trigonal LaGaGe (#156) by r2SCAN meta-GGA → plasma frequency 2.06 eV, root-mean-square Fermi velocity 4.82 ×10⁵ m/s, product of electrical resistivity ρ and carrier mean free path λ 59.4 ×10⁻¹⁶ Ω m², lowest Drude plasma frequency 1.79 eV, largest principal plasma frequency 2.18 eV, best-axis ρλ 55.6 ×10⁻¹⁶ Ω m²
tetragonal La2TiAu3Al4 (#115) by r2SCAN meta-GGA → plasma frequency 2.12 eV, root-mean-square Fermi velocity 2.20 ×10⁵ m/s, product of electrical resistivity ρ and carrier mean free path λ 28.3 ×10⁻¹⁶ Ω m², lowest Drude plasma frequency 1.29 eV, largest principal plasma frequency 2.43 eV, best-axis ρλ 22.8 ×10⁻¹⁶ Ω m²
tetragonal Ca2Ni3RuAs4 (#115) by r2SCAN meta-GGA → plasma frequency 3.72 eV, root-mean-square Fermi velocity 4.09 ×10⁵ m/s, product of electrical resistivity ρ and carrier mean free path λ 16.0 ×10⁻¹⁶ Ω m², lowest Drude plasma frequency 2.19 eV, largest principal plasma frequency 4.29 eV, best-axis ρλ 12.0 ×10⁻¹⁶ Ω m²
Li6UTi2N6 (P-31m) by r2SCAN meta-GGA → plasma frequency 0.55 eV, root-mean-square Fermi velocity 1.21 ×10⁵ m/s, product of electrical resistivity ρ and carrier mean free path λ 236 ×10⁻¹⁶ Ω m², lowest Drude plasma frequency 0.06 eV, largest principal plasma frequency 0.67 eV, best-axis ρλ 159 ×10⁻¹⁶ Ω m²
tetragonal FeRuSi2 (#123) by r2SCAN meta-GGA → plasma frequency 4.27 eV, root-mean-square Fermi velocity 6.83 ×10⁵ m/s, product of electrical resistivity ρ and carrier mean free path λ 20.2 ×10⁻¹⁶ Ω m², lowest Drude plasma frequency 4.17 eV, largest principal plasma frequency 4.32 eV, best-axis ρλ 19.6 ×10⁻¹⁶ Ω m²
monoclinic Sc6SbAs2Se3 (#12) by r2SCAN meta-GGA → plasma frequency 3.59 eV, root-mean-square Fermi velocity 5.01 ×10⁵ m/s, product of electrical resistivity ρ and carrier mean free path λ 20.1 ×10⁻¹⁶ Ω m², lowest Drude plasma frequency 2.97 eV, largest principal plasma frequency 3.97 eV, best-axis ρλ 16.5 ×10⁻¹⁶ Ω m²
LaNiCuGe2 (P4/nmm) by r2SCAN meta-GGA → plasma frequency 4.96 eV, root-mean-square Fermi velocity 6.41 ×10⁵ m/s, product of electrical resistivity ρ and carrier mean free path λ 13.4 ×10⁻¹⁶ Ω m², lowest Drude plasma frequency 3.97 eV, largest principal plasma frequency 5.38 eV, best-axis ρλ 11.2 ×10⁻¹⁶ Ω m²
monoclinic Y2Ta4Ga3N3 (#15) by r2SCAN meta-GGA → plasma frequency 2.67 eV, root-mean-square Fermi velocity 3.65 ×10⁵ m/s, product of electrical resistivity ρ and carrier mean free path λ 26.7 ×10⁻¹⁶ Ω m², lowest Drude plasma frequency 2.13 eV, largest principal plasma frequency 3.07 eV, best-axis ρλ 21.4 ×10⁻¹⁶ Ω m²